Calculated properties

OH-terminated amorphous SiO2 (4.1 OH nm⁻²), B atom (bonded to 3 H, and to O of the surface) of intact adsorbed BH3, surface coverage 0.69 nm⁻² by HSE06 ΔSCF on r2SCAN+rVV10 geometries (remark: not checked against measurements; one small patch, and a learned potential made the glass; the surface is metastable, as it has a lower form; at best metastable, as a reacted form is lower) → ΔBE(B 1s) vs. gas-phase BH3 (reference B bonded to 3 H) -3.22 eV
Si3N4(0001) (β phase, NH2: 6.0 nm⁻², NH: 6.0 nm⁻²), B atom (in B2H5; bonded to 3 H and B, and to N of the surface; one of 2 alike) of the adsorbed product of the step N-H* + B2H6 → N-B2H5* + H2, surface coverage 0.67 nm⁻² by HSE06 ΔSCF on r2SCAN+rVV10 geometries (remark: not checked against measurements; the product may have lower forms) → B 1s core-electron binding energy shift (ΔCEBE) relative to B bound to 4 H and B in an isolated B2H6 molecule -3.14 eV